Calculated properties

At the rMS-RPBEl level, Mg2SiO4 (P-3m1) (-0.8% biaxial strain in the (0001) plane) shows a direction-averaged hole mass m_h (harmonic mean) of 3.440 m₀, an E_strained − E_unstrained of 1.147 meV per atom and a mean in-plane stress (negative in compression) of -1.814 GPa.

At the PBEsol level, tetragonal KNaMnH6 (P4_2/mmc) shows a direction-averaged hole mass m_h (harmonic mean) of 1.872 m₀, an arithmetic mean of the Voigt and Reuss shear moduli of 7.52 GPa, a Young's modulus (Voigt–Reuss–Hill average) of 19.88 GPa, a highest Gamma-point phonon wavenumber of the calculated cell of 1727 1/cm, a max. atomic spin moment m_s of 2.973 μB and a configurational energy (F-43m ordering taken as zero) of 1.454 meV per atom.

According to LDA, demicheleite-(I) (BiSI) (Pnma) has a direction-averaged hole mass m_h (harmonic mean) of 0.627 m₀.

At the r²SCAN+D3(BJ)-ATM level, triclinic C16H16N2S4 (P-1) (at 2 GPa) (remark: doubtful) shows a direction-averaged hole mass m_h (harmonic mean) of 3.752 m₀.

According to r2SCAN, monoclinic CdZrSi2O7 (C2) (-4.5% uniaxial strain along [100]) (remark: doubtful) has a direction-averaged hole mass m_h (harmonic mean) of 2.013 m₀.

At the HSE06 level, rhombohedral Cs4RbCuSb2 (R-3m) (+1% uniaxial strain along [1-100]) (remark: doubtful) shows a direction-averaged hole mass m_h (harmonic mean) of 0.932 m₀.

According to PBEsol, NaCdPS4 (I-4) has a direction-averaged hole mass m_h (harmonic mean) of 1.575 m₀.

At the LDA level, B2 SrTe (at 3 GPa) (remark: doubtful: the gap is so narrow that the bands may be inverted) shows a direction-averaged hole mass m_h (harmonic mean) of 0.239 m₀.

According to vdW-DF2, Rb2CsNbO4 (Ama2) has a direction-averaged hole mass m_h (harmonic mean) of 2.593 m₀.

At the r2SCAN level, trigonal AlInN2 (P3m1) shows a direction-averaged hole mass m_h (harmonic mean) of 0.493 m₀, an arithmetic mean of the Voigt and Reuss shear moduli of 81.83 GPa, a Young's modulus (Voigt–Reuss–Hill average) of 211.3 GPa, an elastic stiffness c11 of 278.2 GPa and an elastic stiffness c12 of 111.5 GPa.

At the PBEsol level, YSc6InN8 (C2/m) shows a direction-averaged hole mass m_h (harmonic mean) of 0.379 m₀.

Experiment gives unstrained CdAs2 (tetragonal, I4122) a hole mass of 0.346 m_e (single crystal, transverse, cyclotron resonance). At the HLE17 level, tetragonal CdAs2 (I4_122) (-1.6% biaxial strain in the (100) plane) (remark: doubtful) shows a direction-averaged hole mass m_h (harmonic mean) of 0.290 m₀.

According to r²SCAN+rVV10, Sn3Br4I2 (P-3m1) (+2% biaxial strain in the (0001) plane) has a direction-averaged hole mass m_h (harmonic mean) of 1.138 m₀, an E_strained − E_unstrained of 2.399 meV per atom and a mean in-plane stress (negative in compression) of 0.531 GPa.

At the MN12-SX level, rhombohedral MgY2SiO6 (R-3) (remark: doubtful) shows a direction-averaged hole mass m_h (harmonic mean) of 1.957 m₀.

At the LDA level, AgGaSe2O8 (C2/m) (+1.2% uniaxial strain along [001]) (remark: doubtful) shows a direction-averaged hole mass m_h (harmonic mean) of 3.229 m₀.

According to r²SCAN+D3(BJ), triclinic BiSbSe4 (P-1) has a direction-averaged hole mass m_h (harmonic mean) of 0.812 m₀.

According to mBEEF, rhombohedral IrYF6 (R-3) (remark: doubtful) has a direction-averaged hole mass m_h (harmonic mean) of 4.811 m₀.

According to LDA, hexagonal SnC (P6_3mc) (-1.6% uniaxial strain along [11-20]) has a direction-averaged hole mass m_h (harmonic mean) of 0.240 m₀, an E_strained − E_unstrained of 3.118 meV per atom and a uniaxial stress (tension positive) of -3.946 GPa.

At the HSE06+D3 level, rhombohedral C3I3N3 (R-3c) (at 3 GPa) (remark: doubtful) shows a direction-averaged hole mass m_h (harmonic mean) of 2.116 m₀.

At the rev-vdW-DF2 level, monoclinic InSH (Pm) (-2% uniaxial strain along [001]) shows a direction-averaged hole mass m_h (harmonic mean) of 2.303 m₀, an E_strained − E_unstrained of 1.645 meV per atom and a uniaxial stress (tension positive) of -1.080 GPa.

According to r²SCAN+D3(BJ), C16Cl8N2 (P-1) (remark: doubtful) has a direction-averaged hole mass m_h (harmonic mean) of 5.516 m₀.

At the SCAN level, cubic Rb3TaS4 (I-43m) (on the lattice of Rb3TaSe4) shows a direction-averaged hole mass m_h (harmonic mean) of 1.815 m₀.

At the MS0 level, a sheet of Ge2SeTe (remark: doubtful: the cell isn't fully relaxed) shows a direction-averaged hole mass m_h (harmonic mean) of 0.150 m₀.

According to r2SCAN, rhombohedral Mg2PbHg4S7 (R3m) has a direction-averaged hole mass m_h (harmonic mean) of 0.287 m₀.

At the mBEEF level, trigonal Pb2Bi2S3Po2 (P-3m1) shows a direction-averaged hole mass m_h (harmonic mean) of 0.137 m₀.

According to LDA, Ga2TiO5 (Cmcm) (remark: doubtful) has a direction-averaged hole mass m_h (harmonic mean) of 1.281 m₀.

At the PBEsol level, AsTlF6 (R-3) shows a direction-averaged hole mass m_h (harmonic mean) of 1.161 m₀.

According to rVV10, monoclinic C3H5AuClN (P2_1/m) has a direction-averaged hole mass m_h (harmonic mean) of 3.310 m₀.

According to PBEsol, tetragonal BaLa2Nb2O9 (I4/mmm) (+1% uniaxial strain along [100]) (remark: doubtful) has a direction-averaged hole mass m_h (harmonic mean) of 1.800 m₀.

At the PBEsol level, MgCu2SiSe4 (Pmn21) shows a direction-averaged hole mass m_h (harmonic mean) of 0.379 m₀.

According to PBEsol, NiAs-type BeSe has a direction-averaged hole mass m_h (harmonic mean) of 0.382 m₀.

According to PBEsol, Y4GaAlN6 (C2/m) has a direction-averaged hole mass m_h (harmonic mean) of 0.477 m₀.